DFT results

Within MACE-MPA-0 (machine-learned potential), oxygen at the nitrogen position in rhombohedral La3AlN (R-3m, No. 166) (1 in 7) is found to have a substitutional energy of -3.2 eV.
Hafnium at the scandium position (site 2 of 3) in triclinic Sc5SeS5 (P-1, No. 2) (1 in 15) was studied in r²SCAN, where its substitutional energy equals 1.5 eV.
Calcium at the lanthanum position (17-fold site) in monoclinic La3Ru2Zn9 (C2/m, No. 12) (1 in 6) was studied in PET-OMat-S (machine-learned potential), where its substitutional energy equals 0.5 eV.
Barium at the lanthanum position in orthorhombic La2ScIr4Ga3 (C222, No. 21) (1 in 6) was studied in GGA-PBEsol, where its substitutional energy equals 1.2 eV.
Within PET-OMat-S (machine-learned potential), indium at the cadmium position (site 1 of 3) in trigonal Mg2Cd3ZnS6 (P3m1, No. 156) (1 in 12) is found to have a substitutional energy of 0.6 eV.
Aluminum at the tin position (site 2 of 2) in orthorhombic SnSi2Ge3 (Pmm2, No. 25) (1 in 8) was studied in GGA-PBEsol, where its substitutional energy equals 0.0 eV.
Within r2SCAN+rVV10, Zr substituting for Ru in Ru2B3 (P63/mmc) (1 in 16) (remark: doubtful: it includes the strain energy of another functional's geometry) is found to have a substitutional energy of 1.1 eV.
Within r2SCAN+SOC, calcium at the strontium position in trigonal SrAuSi (P-3m1, No. 164) (1 in 18) is found to have a substitutional energy of 0.1 eV.
Indium at the tin position in tetragonal SnHg3S4 (I-42m, No. 121) (1 in 4) was studied in vdW-DF2 (remark: doubtful: it includes the strain energy of another functional's geometry), where its substitutional energy equals -0.4 eV.
Magnesium at the gold position in orthorhombic CaAuBi (Cmc21, No. 36) (1 in 8) was studied in rev-vdW-DF2 (remark: doubtful: it includes the strain energy of another functional's geometry), where its substitutional energy equals 0.8 eV.
Within PET-OMat-S (machine-learned potential), aluminum at the nickel position in cubic InNiBi (F-43m, No. 216) (1 in 8) is found to have a substitutional energy of 0.7 eV.
Within GGA-PBEsol, bismuth at the silicon position (site 1 of 2) in trigonal ordered Mg0.5Zn1.5RhSi (P3m1, No. 156) (1 in 8) is found to have a substitutional energy of 2.1 eV.
Bismuth at the germanium position (next to 5 Ge, 2 Mo and 3 W) in orthorhombic ordered W0.2Mo0.8Ge2 (Fmmm, No. 69) (1 in 30) was studied in GGA-PBEsol, where its substitutional energy equals 2.4 eV.
Hafnium at the yttrium position in cubic Y2IrNi (Fm-3m, No. 225) (1 in 16) was studied in PET-OMAD-S (machine-learned potential), where its substitutional energy equals -0.3 eV.
Within r2SCAN+D3(BJ), Br substituting for Te (site 7 of 7) in Bi3Sb3Se2Te7 (P3m1) (1 in 21) is found to have a substitutional energy of -0.5 eV.
Within GGA-PBEsol, hafnium at the titanium position in L12 TiIr3 (1 in 8) is found to have a substitutional energy of -0.1 eV.